## TlPdO2 (Imma)
PBEsol results
bulk modulus B: 101 GPa

## Pt4TbBa (#216)
r2SCAN results
bulk modulus B: 143 GPa

## Mo6Mg2GdLiO16 (#156)
r2SCAN+U results
bulk modulus B: 149 GPa

## Bi2Se2S (#166)
r2SCAN+D4 results
bulk modulus B: 31 GPa